First-principles data

crystal, space group, theory, result
MgIrIn, Pmmm, r2SCAN, mean Bader charge on magnesium atoms 1.54 e; mean Bader charge on iridium atoms -1.97 e; mean Bader charge on indium atoms 0.43 e
Rh2Ir9Pt, No. 123, r2SCAN, mean Bader charge on rhodium atoms 0.17 e; mean Bader charge on iridium atoms -0.02 e; mean Bader charge on platinum atoms -0.14 e
La8CoRh2Pt, P2/m, r2SCAN, mean Bader charge on lanthanum atoms 1.04 e; mean Bader charge on cobalt atoms -1.86 e; mean Bader charge on rhodium atoms -2.11 e; mean Bader charge on platinum atoms -2.22 e
Ba3MgSb2O9, No. 164, r2SCAN, mean Bader charge on barium atoms 1.58 e; mean Bader charge on magnesium atoms 1.78 e; mean Bader charge on antimony atoms 3.01 e; mean Bader charge on oxygen atoms -1.40 e
Ca5Zn2Bi5, No. 12, r²SCAN+rVV10, mean Bader charge on calcium atoms 1.37 e; mean Bader charge on zinc atoms -0.18 e; mean Bader charge on bismuth atoms -1.29 e
LaYCo2Si2, No. 99, r2SCAN, mean Bader charge on lanthanum atoms 1.24 e; mean Bader charge on yttrium atoms 1.52 e; mean Bader charge on cobalt atoms -0.59 e; mean Bader charge on silicon atoms -0.79 e
BaRe2O8·H2O, No. 2, r2SCAN, mean Bader charge on barium atoms 1.74 e; mean Bader charge on rhenium atoms 2.95 e; mean Bader charge on oxygen atoms -0.99 e; mean Bader charge on hydrogen atoms 0.62 e
C4H14F2N2O10P2U2, No. 2, r²SCAN+rVV10, mean Bader charge on fluorine atoms -0.77 e